Within PBEsol on HSE06 geometries, an interstitial Ni atom adjacent to substitutional Ga (Ni_i–Ga_Si) in diamond cubic silicon (charge 0, spin 1/2, about Cs symmetry, nucleus: Si with 4 Si at 2.34 to 2.46 Å and 1 Ni at 2.36 Å, 2.36 Å from the atom with the most spin, mean of 2 alike) (remark: the isotropic part lacks core polarization) is found to have an isotropic part of the ²⁹Si hyperfine tensor of 4.82 MHz and an axial component b of the ²⁹Si hyperfine tensor (A∥ = a + 2b) of 0.85 MHz.
Within RPBE ΔSCF on r2SCAN+rVV10 geometries, a Ru atom (in C6H8Ru; bonded to 4 C, and to O and 3 Ru of the surface) of reacted (benzene)(1,3-cyclohexadiene)ruthenium (split into C6H8Ru (on O and Ru) and C6H6 (with no bond to the surface)) on (2×2)-O/Ru(0001) (0.25 ML, hcp hollow) (coverage 0.99 per nm²) (remark: its lab check passed, but had no case like this; other products may be lower; less sure for a transition metal in a compound) is found to have a Ru 3d5/2 binding energy (referenced to the Fermi level, calibrated to one measured line) of 279.65 eV and a Ru 3d5/2 BE shift from the substrate signal of -0.34 eV.
the first transition state in the aqueous cleavage of the Si-O bond of Si(OH)3-OTi(OH)3 (a cluster model of a silicate of Ti) by acid hydrolysis with H3O⁺ (3 further explicit waters, etchant at 1 mol/L, associative path; at this point: Si-O forms and H transfer) was studied in ωB97M-V/SMD//B3LYP-D4, where its Si–O(leaving group) Wiberg bond index equals 0.62, its IAO-derived charge of the silicon center equals 1.87 e, its IAO charge q(O) of the leaving atom equals -0.78 e and its WBI(Si–O, forming) equals 0.46.
CO2 adsorbed on aminated monoclinic HfO2 (001) with surface densities of 3.8 bridging NH2 and 3.8 bridging OH per nm² (coverage 0.95 per nm², intact) was studied in ωB97M-V//r2SCAN+rVV10 (remark: not checked against measurements; the surface is metastable, as it has a lower form; at best metastable, as a reacted form is lower in r2SCAN+rVV10), where its ΔE_ads (negative means binding) equals -0.51 eV.
One impact of a neutral 25 eV Ar atom on α-cristobalite SiO2(101) with 4.9 single silanols per nm², after adding 2.5 HCl per nm² (incident along the normal, on a line that passes 1.64 Å from O 0.3 Å below the top and 1.97 Å from H at the top, slab at 0 K, at the moment of the greatest force on the projectile) was studied in r2SCAN+rVV10 on r2SCAN geometries (remark: not checked against measurements; one trajectory, not a mean), where its P.E. w.r.t. the resting slab and a non-interacting projectile equals 13.35 eV.
Within r2SCAN on HSE06 geometries, Si-site B adjacent to C-site B (B_Si–B_C) in 3C-silicon carbide (F-43m) (3C polytype, charge -1, spin 1/2, about C3v symmetry, nucleus: C with 4 Si at 1.88 to 1.92 Å, 3.15 Å from the atom with the most spin, mean of 3 alike) is found to have a ∫(ρ↑ − ρ↓) dV over the atom's Voronoi cell of 0.030 electrons.
Within r2SCAN on HSE06 geometries, a Si antisite on the N site adjacent to Si-site Hf (Si_N–Hf_Si) in β-silicon nitride (charge 0, spin 1/2, on the N site with 3 Si at a mean 1.74 Å, about C1 symmetry, nucleus: Si with 4 N at 1.71 to 1.76 Å, 3.49 Å from the atom with the most spin) (remark: the isotropic part lacks core polarization) is found to have an isotropic part of the ²⁹Si hyperfine tensor of -10.7 MHz and an axial component b of the ²⁹Si hyperfine tensor (A∥ = a + 2b) of -0.32 MHz.
Within one-shot HSE06 on r2SCAN+rVV10 orbitals and geometries, a polar o-phase (Pca21) Hf0.5Zr0.5O2 (101) film with 8 layers of metal ions and vacuum on both sides (polar axis c, Hf and Zr in alternate planes, with 3 × (O added as a peroxide) on each face per 37 Å² cell) (remark: not checked against measurements; the bare film is only metastable) is found to have a Δ(E_vac − E_VBM) relative to the bare film (bulk VBM, mean of the two faces) of 1.48 eV.
A Zn atom (bonded to 4 O; 3.46 Å from the defect) at an O vacancy holding one H (charge +1; as H on metal; the missing O was bonded to 2 Ga and 2 Zn; nearest metals Zn at 1.8 Å, Ga at 1.9 Å, Ga at 2.4 Å, Zn at 2.4 Å and Ga at 3.5 Å) in amorphous InGaZnO_x (In/Ga/Zn molar ratio 1/3/6) was studied in LAK on r2SCAN geometries (remark: such values missed their lab check; a learned potential made the glass), where its C_Q(⁶⁷Zn) equals -14.8 MHz.
a Si-site vacancy close to the interface of a ZrO2/SiO2 bilayer on Si(001) (1.7 Å into the Si from interface 1, the upper (001) face of Si against SiO2, at a site bonded to 4 Si, Fermi level at the VBM of Si, against Si) was studied in DFT-r2SCAN (remark: one site in one model; a nearby site is lower; a lower state of another sort isn't counted; includes a wider rearrangement of the stack; not converged with the cell's size; not checked against measurements), where its formation energy, charge state -2 equals 5.16 eV.
F bound to the Al vacancy in AlTa2C (P63/mmc) (F next to 2 Al and 2 Ta, including the vacancy's formation, F taken from F2 gas, removed Al referred to the pure element) was studied in PBEsol on rescaled r2SCAN geometries (remark: not checked against measurements), where its heat of solution without zero-point correction equals -0.28 eV and its energy of dissolution (r2SCAN ZPVE included) equals -0.26 eV.
Within rev-vdW-DF2, O3 adsorbate on Ir(111) predosed with 1.9 hfac per square nanometre (1.61 nm² cell, hfac: hexafluoroacetylacetonate) (remark: this method missed its lab check on clean surfaces; the layer rearranges into a higher form than its reference, and a lower one may exist; an adsorbed state may be short-lived; it may split as it lands; the clean surface was searched harder than the layer; the clean surface's cell may differ in width) is found to have a weakening of adsorption relative to the clean surface (positive if weaker) of 0.17 eV.